DFT results

## SiO₂ glass with six Si atoms per OH group (represented by Si₃₆O₇₅H₆), reaction Si-O + CH3OH → Si-OCH3 + H-O of one molecule with one Si-O bond, reaction product at one 1.63 Å bond chosen for a low-energy saddle point, where the attacked Si had 4 O neighbours and the leaving O had 2 Si, its other bond lying at 136° to this one
r2SCAN+rVV10 results
remark: the glass is a bond-switching model
Si(attacked)–O(leaving) distance: 2.49 Å
Si···O separation of the attacked centre and the guest molecule's O: 1.60 Å
distance between the O of the molecule and the transferred H: 3.05 Å
r(leaving O···transferred H): 0.97 Å

## non-crystalline CaMgSi₂O₆, reaction Si-O + HF → Si-F + H-O of one molecule with one Si-O bond, at one 1.62 Å bond picked for a low transition state, with the attacked Si bonded to 4 O, and the leaving O to 1 Si and 2 Mg at angles of 110° and 120° to the bond, with the molecule beside it, before it reacts
r2SCAN+rVV10 results
remark: a learned potential made the glass; other bonds change too
Si(attacked)–O(leaving) distance: 1.62 Å
Si···F separation of the attacked centre and the guest molecule's F: 2.86 Å
distance between the F of the molecule and the transferred H: 0.99 Å
r(leaving O···transferred H): 2.43 Å

## organosilicate glass (SiCOH) with one methyl group to three Si (modelled as Si30C10O55H30), reaction Si-O + HBr → Si-Br + H-O of one molecule with one Si-O bond, at one 1.62 Å bond picked for a low transition state, with the attacked Si bonded to 4 O, and the leaving O to 2 Si at an angle of 122° to the bond, in the product
r2SCAN+rVV10 results
remark: the glass is a bond-switching model; the attacked bond doesn't fully break
Si(attacked)–O(leaving) distance: 2.11 Å
Si···Br separation of the attacked centre and the guest molecule's Br: 2.28 Å
distance between the Br of the molecule and the transferred H: 2.35 Å
r(leaving O···transferred H): 0.97 Å